the interface of Ge with GaP, (110) orientation, at the in-plane lattice constant of In0.25Ga0.75P was studied in HSE06+SOC, where its valence band offset of the first layer with respect to the second layer equals 1.13 eV, its calculated bandgap of the first layer equals 0.561 eV and its calculated bandgap of the second layer equals 2.10 eV. Measurements on the interface of Ge with GaP find a valence band offset of 0.8 eV (in size, (110) face, amorphous Ge on GaP(110), photoemission).
SrNi4Sn2 (I4/mcm) was studied in PBEsol, where its bulk elastic modulus equals 116 GPa.
Within r2SCAN+rVV10 with HSE06 band edges, AlF3(01−12) with a W(110) overlayer is found to have an electron injection barrier of 2.33 eV.
Within r2SCAN+rVV10, the CuAl(001)/Ba2PbO4(001) interface (remark: this method failed a lab check: work of separation) is found to have a work of separation (WoS) of 1.85 J/m2.
Within r2SCAN+rVV10 with HSE06 band edges, a Cr(110)/MgSc2S4(110) stack (remark: this method failed a lab check: a barrier's change between two metals on one substrate) is found to have an electron injection barrier of 0.184 eV and a hole injection barrier of 2.42 eV.
the Co2FeAl(100)/Sr2Ru3O10(10-1) interface was studied in r2SCAN+rVV10, where its work of separation (WoS) equals 4.65 J/m2, its shortest interatomic distance across the interface equals 1.74 Å and its V_CPD equals -1.14 eV.
the TiIr3(110)/LaRhO3(100) interface was studied in r2SCAN+rVV10, where its shortest interatomic distance across the interface equals 1.81 Å and its dipole-induced potential shift at the interface equals -0.211 eV.
the KPrS2(0001)/Li3P(0001) interface was studied in r2SCAN+rVV10 with HSE06 band edges (remark: 4f levels left out), where its valence band offset of the film with respect to the substrate equals -1.99 eV and its conduction band offset of the film with respect to the substrate equals -0.200 eV.